First-principles data

amorphous InGaO_x (In/Ga = 1/5), Ga atom (bonded to 5 O; to 4 O without the defect; 2.79 Å from the defect) at interstitial H (charge -1; as a hydroxyl; nearest metals Ga at 2.4 Å, Ga at 2.6 Å, Ga at 2.7 Å, Ga at 2.7 Å and Ga at 2.8 Å) by HSE06 on r2SCAN geometries (remark: such values missed their lab check; a learned potential made the glass; metals trap two of the electrons, and in HSE06 such forms are almost never as stable as charge +1) => ⁷¹Ga C_Q -20.1 MHz
amorphous GaZnO_x (Ga/Zn = 2/1), Ga atom (bonded to 4 O; 3.22 Å from the defect) at an O vacancy (charge 0; the missing O was bonded to 2 Ga and 1 Zn; nearest metals Ga at 1.7 Å, Zn at 1.7 Å, Ga at 2.4 Å, Ga at 3.2 Å and Ga at 3.5 Å) by r²SCAN (remark: such values missed their lab check; a learned potential made the glass) => ⁷¹Ga C_Q 15.8 MHz, η (EFG) 0.53
amorphous GaZnO_x (Ga/Zn = 5/1), Ga atom (bonded to 4 O; 3.76 Å from the defect) at an O vacancy holding one H (charge -1; as H on metal; the missing O was bonded to 3 Ga; nearest metals Ga at 1.8 Å, Ga at 1.8 Å, Ga at 1.9 Å, Zn at 3.6 Å and Ga at 3.6 Å) by r²SCAN (remark: such values missed their lab check; a learned potential made the glass; metals trap two of the electrons) => ⁷¹Ga C_Q 19.6 MHz, η (EFG) 0.55
amorphous In-Ga-Zn-O (In:Ga:Zn = 1:4:1), Ga atom (bonded to 4 O at 1.81 to 1.87 Å), defect-free, quenched sample 3 by r2SCAN with semicore states (remark: such values missed their lab check; a learned potential made the glass; the sign means little, as η is near 1) => ⁷¹Ga C_Q 12.2 MHz
amorphous InGaO_x (In/Ga = 1/2), Ga atom (bonded to 4 O; 3.06 Å from the defect) at an O vacancy holding two H (charge 0; as two H on metals; the missing O was bonded to 1 In and 2 Ga; nearest metals Ga at 2.0 Å, Ga at 2.2 Å, In at 2.3 Å, Ga at 2.8 Å and Ga at 3.5 Å) by r²SCAN (remark: such values missed their lab check; a learned potential made the glass) => ⁷¹Ga C_Q 20.4 MHz, η (EFG) 0.26
glassy Ga2O3, Ga atom (bonded to 5 O at 1.83 to 2.01 Å), defect-free, quenched sample 5 by r2SCAN with semicore states (remark: such values missed their lab check; a learned potential made the glass) => ⁷¹Ga C_Q -9.4 MHz